{"compound": "rutile TiO2", "space_group": "P42/mnm", "system": "Cl on O's site", "method": "r²SCAN", "distance between Cl and its nearest neighbor Ti in the +1 charge state [Å]": 2.30, "off-center displacement of Cl (charge state +1) [Å]": 0.19, "distance between Cl and its nearest neighbor Ti in the 0 charge state [Å]": 2.29, "off-center displacement of Cl (charge state 0) [Å]": 0.15}
{"compound": "B1-phase GaN with B occupying 4.17% of cation sites", "system": "stress-free, one quasi-random Ga46B2N48 cell", "method": "LDA", "remark": "not checked against measurements", "a-axis length [Å]": 4.198}
{"compound": "diamond cubic Si", "space_group": "Fd-3m", "system": "B on Si's site next to interstitial O, charge -1, C1 but nearly Cs symmetry", "method": "r²SCAN", "average O–Si bond length (2 bonds of the defect O, 64-site supercell, single k-point) [Å]": 1.611, "average B–Si bond length (4 bonds of the defect B, 64-site supercell, single k-point) [Å]": 2.068, "net integrated spin magnetization [Bohr magnetons]": 0}
{"compound": "substitutional H on an O site in amorphous indium zinc oxide (In/Zn = 2/1)", "system": "charge +1, with H bonded to In at 1.92 Å, In at 2.03 Å, and 2.63 Å from the nearest O", "method": "r²SCAN", "remark": "a learned potential made the glass; this method's wavenumbers just missed their lab check", "largest harmonic wavenumber of the hydrogen vibrations [cm⁻¹]": 1348, "Bader charge of H [e]": -0.48}
{"compound": "isolated Ru adatom on F-terminated TiN(111) (a full F monolayer in place of the next N layer)", "method": "rev-vdW-DF2", "remark": "the same calculation in r2SCAN+rVV10 missed its lab check on metal adatoms; an idealized termination", "energy change on adsorbing an isolated atom on the surface (negative if bound) [eV]": -3.014}
{"compound": "initially bare amorphous HfO2, after adsorbing 5.0 HBr per nm²", "system": "1.20 nm² cell", "method": "r2SCAN+rVV10", "remark": "a rebuilt layer, which a real surface needn't reach; from a provisional projection; one patch of a glass that a learned potential made", "Br-Hf ICOHP (avg.), added Br attached to 1 Hf [eV]": -4.33, "mean BO(Br–Hf) by ICOBI, added Br bonded to 1 Hf": 0.81}
{"compound": "Zn at the (10-11)[1-210] symmetric tilt grain boundary in hcp Ru", "system": "1.52 solute atoms per nm²", "method": "GGA-PBEsol", "remark": "the same calculation in r2SCAN missed its lab check", "lowest segregation energy E_seg,min with respect to the most stable solute site in bulk Ru (negative if bound) [eV]": -0.56}
{"compound": "LaZnSn", "space_group": "No. 194", "system": "r2SCAN structure", "method": "r2SCAN+SOC", "(ρ₀λ)_a, constant mean free path [×10⁻¹⁶ Ω m²]": 73.2, "product of bulk resistivity and electron mean free path for current along c, with constant mean free path [×10⁻¹⁶ Ω m²]": 121, "ratio λ/⟨σ⟩ of mean free path to direction-averaged conductivity (constant λ) [×10⁻¹⁶ Ω m²]": 84.4}
{"compound": "hydroxylated monoclinic ZrO2(-111) facet bearing 4.5 bridging OH groups per square nanometer", "system": "reaction O-H* + MoO2Cl2 → O-MoO2Cl* + HCl at a full inhibitor layer of bis(dimethylamino)dimethylsilane (bound by SiMe2(NMe2)2 + H* → SiC4H12N* + C2H7N; 2.3 per nm²), 1.33 nm² cell, gas at 10 Pa", "method": "transition-state theory on rev-vdW-DF2//r2SCAN+rVV10", "remark": "not checked against measurements; an unconfirmed saddle; other bonds change too; the reference layer relaxed to a lower form; with estimated vibrations", "log10 of the site-normalized net reaction rate in s⁻¹ at 250 °C, with competing channels neglected": -19.0, "log10 of the site-normalized net reaction rate in s⁻¹ at 400 °C, with competing channels neglected": -15.1, "log10 of the site-normalized net reaction rate in s⁻¹ at 550 °C, with competing channels neglected": -12.6}
{"compound": "Mo(NH3)F3* → MoF3* + NH3* on the Mo/N-terminated β-Mo2N(001) surface", "method": "optB88-vdW//rev-vdW-DF2", "remark": "the same calculation in rev-vdW-DF2 missed its lab check", "energy barrier for the surface reaction from the adsorbed initial state [eV]": 0.95}
{"compound": "amorphous InGaZnO4 of low density (5.53 g/cm³)", "system": "O atom (bonded to 2 In and 1 Ga; 3.21 Å from the defect) at interstitial H (charge +1; as a hydroxyl; nearest metals In at 2.6 Å, In at 2.6 Å, In at 2.7 Å, Ga at 2.8 Å and Ga at 2.8 Å)", "method": "r²SCAN", "remark": "such values missed their lab check; a learned potential made the glass; includes a lasting rearrangement of the glass", "electric quadrupole coupling constant C_Q of the O-17 nucleus [MHz]": 5.01, "ηQ": 0.79}
{"compound": "amorphous multicomponent oxide with In, Ga and Zn cations in a mole ratio of 10:1:1", "system": "mean spectrum of 8 random O atoms, defect-free, quenched sample 2, 1 eV broadening, energy scale calibrated to ZnO's measured peak", "method": "r2SCAN with half a core hole", "remark": "not checked against measurements; a learned potential made the glass", "absolute height of the 1st of 2 peaks in the oxygen K-edge absorption spectrum [Mb]": 1.00, "O K-edge XAS peak cross-section (peak 2 of 2) [Mb]": 0.90}
{"compound": "a-Si3N4 with 4.3 NH2/nm² and 4.3 NH/nm²", "system": "reaction N-H* + Ru(EtCp)2 → N-Ru(EtCp)* + EtCpH (Ru(EtCp)2 = bis(ethylcyclopentadienyl)ruthenium) at a full inhibitor layer of HCOOH (bound by HCOOH + NH2* → CHO2* + NH3; 4.3 per nm²), less one molecule per cell,, 1.16 nm² cell, gas at 10 Pa", "method": "transition-state theory on HSE06-D3(BJ)//r2SCAN+rVV10", "remark": "not checked against measurements; an unconfirmed saddle; crowded by its periodic images; its edge-sharing tetrahedra may be unusually reactive; one patch of a glass that a learned potential made; the separated products may be too high; the slab has a lower form; with estimated vibrations", "log10 of the site-normalized net reaction rate in s⁻¹ at 150 °C, with competing channels neglected": -24.5, "log10 of the site-normalized net reaction rate in s⁻¹ at 250 °C, with competing channels neglected": -20.1, "log10 of the site-normalized net reaction rate in s⁻¹ at 350 °C, with competing channels neglected": -17.1}
{"compound": "atomic nitrogen incorporated interstitially in tetragonal MoSi2 just below its Si-terminated (112) facet", "system": "1.2 N atoms/nm², most stable site 2.15 to 4.3 Å deep", "method": "r2SCAN+rVV10 on rescaled rev-vdW-DF2 geometries", "remark": "the same calculation in rev-vdW-DF2 missed its lab check on pure metals", "energy change on absorbing one nitrogen atom from NH3 gas, leaving 3/2 H2 in the gas phase (negative if energy is released) [eV]": 3.09, "energy with respect to surface-adsorbed N [eV]": 3.11}
{"compound": "gas-phase reaction MoOCl4 + Si(OH)(OSiH3)3 → MoO(OSi(OSiH3)3)Cl3 + HCl", "system": "second reactant: a molecular model of a lone silanol; surface modeled: silica", "method": "PW6B95-D3(BJ)//ωB97X-D3(BJ)", "remark": "not checked against measurements; the new group bends back onto the metal, which a surface may not allow", "reaction enthalpy ΔHr (298 K) [kJ mol⁻¹]": -43.5}
{"compound": "Si40O70 model of amorphous SiOₓ with x = 1.75", "system": "reaction Si-O + H2O → Si-OH + H-O of one molecule with one Si-O bond, at one 1.63 Å bond picked as typical, with the attacked Si bonded to 4 O, and the leaving O to 2 Si at an angle of 139° to the bond", "method": "rev-vdW-DF2 on r2SCAN+rVV10 geometries", "remark": "barely checked against measurements; the glass is a bond-switching model; probably about 0.2 eV too low, to judge by coupled cluster on molecules; the highest of 2 saddles; a higher saddle may lie on the way", "energy of the transition state with respect to the separated reactants (free molecule and glass) [eV]": 1.51, "E_act with respect to the molecule's most favorable state next to the bond [eV]": 2.05}
{"compound": "aqueous cleavage of the Si-O bond of Si(CH3)-O at a corner of the cage Si4O6, whose other corners bear H (a cluster model of a low-k organosilicate) by HF", "system": "3 further explicit waters, etchant at 1 mol/L, associative path", "method": "ωB97M-V/SMD//B3LYP-D4", "remark": "this method missed its lab check", "gas-phase electronic energy component of the Gibbs free energy of activation at 25 °C [kJ mol⁻¹]": 5.0, "ΔΔG‡_solv (continuum model, 25 °C) [kJ mol⁻¹]": -1.8, "ZPE contribution to ΔG‡ at 25 °C [kJ mol⁻¹]": 3.0, "thermal enthalpy part of the Gibbs energy barrier at 25 °C [kJ mol⁻¹]": 0.4, "entropic contribution (−TΔS‡) to the Gibbs free energy of activation at 25 °C [kJ mol⁻¹]": 51.9}
{"compound": "polar orthorhombic (Pca21) Hf0.5Zr0.5O2 with La on 6.25% of the cation sites and compensating vacancies on 1.56% of the O sites", "system": "(001) film at +2% biaxial strain, one quasi-random Hf15Zr15La2O63 cell, uniform polarization reversal with oxygen crossing the cation planes, through Pbcm", "method": "HSE06 on r2SCAN+rVV10 geometries", "remark": "not checked against measurements", "ferroelectric switching barrier [meV per formula unit]": 180.8}
{"compound": "neutral Ca atom interacting with a neutral Re atom in vacuum", "system": "lowest electronic state found, relative to the separate atoms", "method": "scalar-relativistic Hartree-Fock", "remark": "not checked against measurements", "two-body interaction energy at 0.3 Å separation [eV]": 8546.1, "two-body interaction energy at 0.35 Å separation [eV]": 5714.0, "two-body interaction energy at 0.4 Å separation [eV]": 3926.8, "two-body interaction energy at 0.45 Å separation [eV]": 2752.8, "two-body interaction energy at 0.5 Å separation [eV]": 1978.9, "two-body interaction energy at 0.6 Å separation [eV]": 1096.1}
{"compound": "HfCl4 adsorbed on 4H-SiC(0001), with one OH on each top Si atom", "system": "coverage 1.02 per nm², intact", "method": "RPA+rSE@PBEsol//r2SCAN+rVV10", "remark": "not checked against measurements; an idealized termination", "E_ads (negative for stable adsorption) [eV]": -0.39}
{"compound": "CH2-bridged OSG (SiCOH) with CH2 at 25% of the bridging sites (modeled as Si32C16O48H32)", "system": "reaction Si-O + H2 → Si-H + H-O of one molecule with one Si-O bond, at one 1.63 Å bond picked for a low transition state, with the attacked Si bonded to 3 O and 1 C, and the leaving O to 2 Si at an angle of 127° to the bond, before the molecule comes", "method": "r2SCAN+rVV10", "remark": "the glass is a bond-switching model", "attacked-Si Bader charge [e]": 3.15, "QTAIM charge of the leaving O atom [e]": -1.63}
{"compound": "SiF3N(CH3)2 on Ni-terminated δ-Ni2Si(100), indexed with b < a < c", "method": "detailed balance with unit sticking on rev-vdW-DF2", "remark": "this method missed its lab check on binding energies", "log10(kd/s⁻¹) for desorption at 200 °C": 7.2, "log10(kd/s⁻¹) for desorption at 300 °C": 9.0, "log10(kd/s⁻¹) for desorption at 400 °C": 10.3}
{"compound": "the reaction MoOCl4* → MoCl4* + O* on Mo(110) precovered with 10.7 O per nm²", "system": "1.12 nm² cell", "method": "harmonic transition-state theory on optB88-vdW//rev-vdW-DF2", "remark": "the same calculation in rev-vdW-DF2 missed its lab check on clean surfaces' barriers; the layer rearranges into a higher form than its reference, and a lower one may exist; a pose with a barely broken bond is lower; an adsorbed state may be short-lived; it may split as it lands; the layer has a lower arrangement that the search missed; the barrier may be far too high, as the path may not begin at the reactant's lowest pose; may be too fast, as any rise to the separated fragments isn't counted", "log10 of the forward rate constant in s⁻¹ at 200 °C": 2.1, "log10 of the forward rate constant in s⁻¹ at 300 °C": 3.9, "log10 of the forward rate constant in s⁻¹ at 400 °C": 5.1}
{"compound": "Hf2CuGe4", "space_group": "No. 63", "system": "r2SCAN structure, axes c < a < b", "method": "LAK", "vF (Fermi-surface average) [×10⁵ m/s]": 6.47}